Computed values

compound  symmetry  system  method  remark  result
WCrB2  I41md  -  r2SCAN  -  density of states within about 0.2 eV of the Fermi level 0.413 states/eV per atom
Mn3Co  Fm-3m  (110) surface, 6.0 Å film  r2SCAN  -  density of states within about 0.2 eV of the Fermi level 0.490 states/eV per atom; largest spin moment on one atom 4.121 μB
NiCo2Fe4Mn3(1 1 0) surface  Pmmm  d_slab = 8.0 Å  r2SCAN  -  density of states within about 0.2 eV of the Fermi level 0.768 states/eV per atom; spin polarisation near the Fermi level -57.53 %; largest spin moment on one atom 3.643 μB
Sn2Au2PdSb2(1 1 0) surface  C2/m  d_slab = 3.9 Å  PBEsol  -  density of states within about 0.2 eV of the Fermi level 0.283 states/eV per atom
La2BaO2(1 0 1) surface  I4/mmm  d_slab = 8.1 Å  WC  -  density of states within about 0.2 eV of the Fermi level 0.995 states/eV per atom
Ni3Ir2(10-11) surface  R-3m  d_slab = 4.5 Å  LDA  -  density of states within about 0.2 eV of the Fermi level 2.116 states/eV per atom; spin polarisation near the Fermi level -33.04 %; largest spin moment on one atom 0.674 μB
Fe4Pt4Ni  I4/mmm  (100) surface, 16.1 Å film  BEEF-vdW  -  density of states within about 0.2 eV of the Fermi level 1.014 states/eV per atom; spin polarisation near the Fermi level -60.43 %; largest spin moment on one atom 2.923 μB
Rh4Ir(1 1 0) surface  I4/m  d_slab = 4.2 Å  HSE06  -  density of states within about 0.2 eV of the Fermi level 1.135 states/eV per atom
LiCeCu2P2  P-3m1  -  PBEsol+SOC  -  density of states within about 0.2 eV of the Fermi level 1.260 states/eV per atom; largest spin moment on one atom 0.604 μB; largest orbital moment on one atom, in size 0.414 μB
RhSrGe3(1 0 0) surface  I4mm  d_slab = 4.4 Å  HSE06  -  density of states within about 0.2 eV of the Fermi level 0.487 states/eV per atom
Pd2NiAu  R-3m  (11-20) surface, 4.1 Å film  r2SCAN  -  density of states within about 0.2 eV of the Fermi level 0.657 states/eV per atom; spin polarisation near the Fermi level -51.32 %; largest spin moment on one atom 1.204 μB
CaMgCu  P4/nmm  -  LDA  -  density of states within about 0.2 eV of the Fermi level 0.627 states/eV per atom
IrMg2Si2(1 0 0) surface  P4/mbm  d_slab = 12.4 Å  HSE12s+SOC  -  density of states within about 0.2 eV of the Fermi level 0.330 states/eV per atom
PdYMg(0 0 1) surface  Pnma  d_slab = 4.3 Å  HSE06  doubtful  density of states within about 0.2 eV of the Fermi level 0.395 states/eV per atom
Zn5Pd(10-10) surface  P-62m  d_slab = 16.3 Å  PBEsol  -  density of states within about 0.2 eV of the Fermi level 0.206 states/eV per atom
VTiGe(1 0 0) surface  Pnma  d_slab = 6.6 Å  r2SCAN  doubtful: the cells may be in different spin or electronic states, so their differences needn't come from the stated change  density of states within about 0.2 eV of the Fermi level 0.730 states/eV per atom
Ni2ZrLaGe2(11-20) surface  P-3m1  d_slab = 4.2 Å  r²SCAN+rVV10  -  density of states within about 0.2 eV of the Fermi level 0.944 states/eV per atom
TaIr4Al5  P4/mmm  (110) surface, 8.3 Å film  PBEsol  -  density of states within about 0.2 eV of the Fermi level 0.409 states/eV per atom
Sc5GeTe5  C2/m  (100) surface, 12.1 Å film  r2SCAN  -  density of states within about 0.2 eV of the Fermi level 0.391 states/eV per atom
Sn3PdBa(1 0 0) surface  I4mm  d_slab = 7.3 Å  r2SCAN  -  density of states within about 0.2 eV of the Fermi level 0.458 states/eV per atom
Mn5Ge  -  (100) thin film, thickness ≈ 7 Å  PBEsol  doubtful  density of states within about 0.2 eV of the Fermi level 0.940 states/eV per atom; spin polarisation near the Fermi level 14.86 %; largest spin moment on one atom 3.631 μB
TaRh  P4/nmm  (001) surface, 11.9 Å film  r2SCAN  -  density of states within about 0.2 eV of the Fermi level 0.937 states/eV per atom
InPt2Y2(1 0 0) surface  P4/mbm  d_slab = 3.8 Å  r²SCAN+SOC  doubtful  density of states within about 0.2 eV of the Fermi level 0.888 states/eV per atom
VRu2Ga  Fm-3m  -  PBEsol  -  density of states within about 0.2 eV of the Fermi level 0.209 states/eV per atom; mean Fermi velocity 4.082 10⁵ m/s